Computed values

When a Ga atom (bonded to 4 O at 1.80 to 1.94 Å) in a-InGaZnO₄ obtained at a quenching rate of 3 K ps⁻¹ (defect-free, quenched sample 2) is calculated with r2SCAN (remark: such values missed their lab check; a learned potential made the glass), the ⁷¹Ga quadrupole coupling constant (C_Q) is 18.7 MHz and the η (EFG) is 0.45.